Calculated properties

formula & symmetry & functional & volume [Å³/atom] \\
\hline
InBP$_{2}$ & R3m, #160 & MACE-MPA-0 (machine-learned potential) & 18.3 \\
GeSSe & P3m1, #156 & PBE+D3 & 21.6 \\
BaCaZr$_{2}$O$_{6}$ & I-42m, #121 & PBEsol & 13.7 \\
V$_{2}$CrTa$_{3}$C$_{6}$ & P-6, #174 & revPBE & 11.1 \\
TiCo$_{6}$Si$_{2}$Ge$_{4}$ & P-6m2, #187 & PBE & 12.6 \\
AlIn$_{3}$Sb$_{4}$ & P-43m, #215 & MACE-MPA-0 (machine-learned potential) & 34.4 \\
WSTe & R3m & PBE+D3(BJ) & 20.3 \\
Li3Cd & Fm-3m & PET-OMat-S (machine-learned potential) & 18.2 \\
HZO & P2$_{1}$/c, #14 & LDA & 12.3 \\
InAl$_{3}$As$_{4}$ & P-43m, #215 & PET-OMat-S (machine-learned potential) & 24.9 \\
GaAl$_{2}$As$_{2}$Sb & Cm, #8 & PET-OMAD-S (machine-learned potential) & 24.8 \\
SnCN$_{2}$H$_{5}$I$_{2}$Br & Pm, #6 & PBEsol+D3 & 18.3 \\